DFT results

## Mn3Fe6CoNi5 (space group Cm, monoclinic)
MEAM (force field) results
bulk modulus: 172 GPa

## HfPtNiZn (space group F-43m, cubic)
DFT-PBEsol results
bulk modulus: 184 GPa

## Ba4S3O (space group P-43m, cubic)
DFT-r2SCAN results
bulk modulus: 34 GPa

## VCr2Mn (space group F-43m, cubic)
SevenNet-l3i5 (machine-learned potential) results
bulk modulus: 263 GPa

## MgAu2AgAl2 (space group P-3m1, trigonal)
PET-MAD-S 1.6 (machine-learned potential) results
bulk modulus: 96 GPa

## MnFe2Ni3 (space group C2/m)
MACE-MPA-0 (machine-learned potential) results
bulk modulus: 152 GPa

## Co2Ge3 (space group C2/c, monoclinic)
MACE-MPA-0 (machine-learned potential) results
bulk modulus: 110 GPa

## PtPdNi2 (space group R-3m, rhombohedral)
EAM (force field) results
bulk modulus: 178 GPa

## Sn3Ge2Si (space group I-4m2, tetragonal)
DFT-PBEsol results
bulk modulus: 55 GPa

## CaCo2SiGe (space group I4mm)
PET-OMat-S (machine-learned potential) results
bulk modulus: 100 GPa

## Mn2SnS6 (space group C2/m, monoclinic)
rVV10 results
bulk modulus: 38 GPa

## Al4ZrTi2O12 (space group R-3, rhombohedral)
SevenNet-l3i5 (machine-learned potential) results
bulk modulus: 212 GPa